DFT results

r²SCAN+U gives ScTiRuO6 [P312] a density of 4.82 g/cm³ and an energy above competing phases of 13 meV/atom.
r²SCAN+rVV10 predicts that Sn2O4Se [Cm, no. 8] has a density of 6.34 g/cm³, an energy above competing phases of 57 meV/atom, a cohesive energy of 4.62 eV/atom and a states at Fermi level of 0.04 per eV per atom.
r2SCAN gives VBN2 [P63mc] a density of 5.05 g/cm³, an energy above competing phases of 423 meV/atom and a cohesive energy of 6.05 eV/atom.
r2SCAN gives Li3LaAs2 [P-3m1] a density of 4.44 g/cm³, an energy above competing phases of -19 meV/atom and a cohesive energy of 3.58 eV/atom.
r²SCAN+rVV10 predicts that tin monocarbide [P-1, no. 2] has a density of 5.88 g/cm³, an energy above competing phases of 65 meV/atom, a cohesive energy of 5.52 eV/atom and a states at Fermi level of 0.22 per eV per atom.
r²SCAN+rVV10 predicts that AgBi2GaO5 [P-1, no. 2] has a density of 8.35 g/cm³, an energy above competing phases of 73 meV/atom and a cohesive energy of 4.16 eV/atom.
r2SCAN gives YNiB [P63/mmc, no. 194] (spin polarization neglected) a density of 5.96 g/cm³, a cohesive energy of 5.38 eV/atom and a states at Fermi level of 0.865 per eV per atom.
r²SCAN+rVV10 gives LaInSe3 [P4mm, no. 99] a density of 6.31 g/cm³, an energy above competing phases of 114 meV/atom, a cohesive energy of 4.41 eV/atom and a states at Fermi level of 0.04 per eV per atom. In experiments on LaInSe3 (hexagonal), the density is 5.78 g/cm³ (directly measured density, not X-ray).
r2SCAN gives Mg5B2 [I4/mcm, no. 140] a density of 1.97 g/cm³, an energy above competing phases of 278 meV/atom, a cohesive energy of 2.79 eV/atom and a states at Fermi level of 0.33 per eV per atom.
r²SCAN+U predicts that HgMnF4 [I41md, no. 109] has a density of 6.21 g/cm³ and an energy above competing phases of 46 meV/atom.
r²SCAN+U gives Cr3W2O10 [P42nm] a density of 7.20 g/cm³ and an energy above competing phases of 5 meV/atom.
r²SCAN+rVV10 predicts that SbAsSe4 [P21/c, no. 14] has a density of 5.28 g/cm³, an energy above competing phases of 20 meV/atom and a cohesive energy of 2.94 eV/atom.